DFT results

Ta2Cr2C3 [No. 12]; DFT (PBEsol); magnetic moment: 0.00 Bohr magnetons per atom
Li4Pd3Cu2 [No. 2]; DFT (r2SCAN); atomic volume: 13.2 Å^3/atom
W2Mo3Si3 [Ibam], (321) surface; DFT (r2SCAN); surface energy: 2.57 J m⁻²
Mg3V2O8 [No. 64]; DFT (r2SCAN); E_form: -2.84 eV/atom
GeSi7 [No. 215]; hybrid DFT (HSE06); atomic volume: 20.4 Å^3/atom
Al5Sb3Te3 [No. 25], temperature: 300, mass of: Al, mass: 115.0; Boltzmann equation in r2SCAN, with Al's mass set to 115; orientation-averaged phonon thermal conductivity at room temperature from the Boltzmann transport equation using r²SCAN and a modified mass for one element: 6.30 W m-1 K-1; phonon thermal conductivity κ_ph in the highest-κ direction at room temperature, from the Boltzmann equation with r2SCAN and a modified mass for one element: 9.15 W m-1 K-1; smallest principal component of the lattice thermal conductivity tensor at room temperature from the Boltzmann transport equation with r²SCAN and a modified mass for one element: 4.00 W m-1 K-1; ratio of κ_ph along the most conductive direction to that along the least conductive at room temperature with one element assigned a different mass (Boltzmann transport, r²SCAN meta-GGA): 2.29; κ_lat (avg., isotopically pure, 300 K, r2SCAN-BTE, mass of one element modified): 6.38 W m-1 K-1; mean relative phonon linewidth at room temperature (BTE, r2SCAN, one element's mass changed): 0.70 %
ZrAu3 [Pmmn]; DFT (r2SCAN); shear modulus: 48 GPa; modulus of elasticity: 132 GPa
NaSr2LaTi4O12 [P-42m]; MPB, on r2SCAN with the gap of HSE06; minimum wavelength for anomalous GVD in a waveguide: 684 nm
SrZrTeO6 [No. 149]; DFT (r2SCAN); crystallographic density D_x: 4.99 g/cm³; E_compound − E_competing phases: 25 meV per atom; cohesive energy: 5.51 eV/atom
TlPt2Se3 [No. 164]; DFT (r2SCAN); r2SCAN-BTE phonon thermal conductivity at room temperature, maximised over all directions: 3.94 W m-1 K-1
GaAl4Sb5 [No. 44]; strained cells' stresses (r2SCAN+rVV10); longitudinal elastic modulus (AMSET input): 101 GPa
B2 ScAl; DFT (r2SCAN); shear modulus: 47 GPa; modulus of elasticity: 119 GPa